Within r²SCAN+rVV10, Ag2CdSnTe2Se2 [C2] is found to have a net spin moment of 0.00 μ_B/atom.

Within r²SCAN+U+rVV10, the Ga₂VO₄ (110) surface [Imma] is found to have a surface energy γ of 1.28 J/m2.

The (01-11) surface of Ba3In2WO9 [P-3m1] was studied in r2SCAN, where its surface energy γ equals 1.11 J/m2.

Within GW (G0W0@r²SCAN), Al5As3Se3 [Pmm2] (start: r²SCAN) is found to have a calculated band gap of 2.66 eV.

A dilute Ga solute in Ti2Si [I4/mcm] was studied in r2SCAN, where its dissolution energy of gallium equals -1.09 eV, its Ga dissolution enthalpy under solute-saturated conditions equals 0.29 eV and its lattice volume change per dissolved gallium atom equals 3.0 Å3.

Hf2InB [P63/mmc] (no spin) was studied in r2SCAN, where its enthalpy of formation equals -0.51 eV atom⁻¹.

the HfNb₂C₂ (01-15) surface [R-3m] was studied in r²SCAN+rVV10, where its work function φ equals 4.16 eV.

The (01-18) surface of NbW4 [R-3m] was studied in r2SCAN, where its surface energy γ equals 3.52 J/m2.

Within r²SCAN+U, BaSr₁₅Cu₈O₂₄ [C2] is found to have a mean atomic volume of 14.7 Å3/atom.

the TiIr (021) surface [Cmmm] was studied in r2SCAN, where its work function φ equals 4.36 eV.

Within r2SCAN, La₃IrPt [R3] is found to have a crystallographic density Dx of 9.75 g/cm^3, an energy relative to competing phases of 20 meV per atom, a cohesive energy (E_coh) of 5.82 eV atom⁻¹ and a DOS at the Fermi level of 0.91 per eV per atom.

AuIn31Te16Se32 [Cm] was studied in r²SCAN+rVV10, where its mean atomic volume equals 33.5 Å3/atom.

Sc₁₁Ga₂₀RuO₄₈ [F222] was studied in r2SCAN (remark: the magnetic order is undecided), where its net spin moment equals 0.06 μ_B/atom.

terbium orthoniobate [P2/c] was studied in HSE06 (remark: 4f levels left out), where its calculated minimum direct band gap equals 5.33 eV and its calculated band gap with SOC equals 4.95 eV.

Within r2SCAN, the (310) surface of Ti2SnO6 [Pnnm] is found to have a surface energy γ of 1.08 J/m2.

Within the study of a defect (r²SCAN+rVV10, against HSE06's band edges), substitutional Pt on the Cu site in Cu₃Ga₃Te₄Se₂ [C2] is found to have an E_form (mid-gap Fermi level, growth conditions favoring the defect) of 1.75 eV.